DFT results

BLYP predicts that bismuth(III) phosphate (space group #63) (remark: doubtful: it includes the strain energy of another functional's geometry) has a heat of formation of -1.88 eV per atom. When BiPO4 (monoclinic, P21/c) is measured, the formation enthalpy is -1173 kJ/mol.

GAM predicts that VMoGe₄ (space group #12) has a density of states N(E) averaged over approximately EF ± 0.2 eV of 0.396 states/eV per atom.

r²SCAN gives Sc₂ZnAl (space group #123) (biaxially strained by +2% in the (110) plane) a volume per atom of 19.5 A^3/atom.

PET-MAD-S 1.6 (machine-learned potential) predicts that In2AlP2As (space group P-3m1) has an elastic modulus C44 of 50.19 GPa, a ν (Hill average) of 0.274, a speed of sound (longitudinal, polycrystalline) of 5.038 km s⁻¹, a transverse wave speed cT in a polycrystalline solid of 2.813 km s⁻¹ and an elastic-constant Debye temperature TD of 344.6 K.

GGA-PBEsol predicts that CaSnF₆ (space group #225) (at 4 gigapascals) (remark: without LO-TO splitting) has a highest Γ-point phonon frequency of 659 1/cm.

PET-OMat-S (machine-learned potential) predicts that V₄Ni (space group #12) (biaxially strained by -3% in the (001) plane) has an E_strain of 14.41 meV/atom and a mean biaxial stress (tension positive) of -5.993 GPa.

r²SCAN gives Mg₃ZnO₄ (space group #187) (at 3 gigapascals) an a-axis length of 3.453 Å, a c-axis length of 8.387 Å, a density ρ of 3.878 g/cm^3, an average nearest-neighbor distance of 1.994 Å, a min. Mg–1NN distance of 1.994 Å and a distance from Mg to its farthest first-shell neighbor of 2.100 Å.

PET-OMat-S (machine-learned potential) predicts that Mg₄Co₃PtSb₄ (space group #215) has a B0 of 87 GPa.

GGA-PBEsol predicts that post-perovskite calcium tin oxide (uniaxially strained by -1% along [100]) has a low-frequency dielectric constant of 13.5. When unstrained CaSnO3 (perovskite, Pnma) is measured, the static permittivity is 14 (ceramic, 293 K, at 1 MHz).

PET-MAD-S 1.6 (machine-learned potential) predicts that InGa₅As₆ (space group #115) has a heat of formation of -0.42 eV per atom.

MACE-MPA-0 (machine-learned potential) gives sodium lithium sulfate (space group #82) (remark: without LO-TO splitting) a highest Γ-point phonon frequency of 1034 1/cm.

r²SCAN predicts that ZrTi₂Pt₃Si₃ (space group #156) ((0001)-plane biaxial strain: +2%, cell clamped out of plane) has a theoretical bandgap of 1.12 eV.

HSE gives BaSrSc₄S₄Se₄ (space group #21) (at 4 gigapascals) a theoretical direct band gap of 3.097 eV.

r²SCAN predicts that ZrAuGe (space group #187) has a volume per atom of 18.3 A^3/atom.

GGA-PBEsol predicts that Ba₂FeH₆ (space group #225) has a heat of formation of -0.54 eV per atom.

r²SCAN predicts that Fr₂Cu₂TiTe₄ (space group #21) has a hole eff. mass (directional harmonic avg.) of 1.011 m0.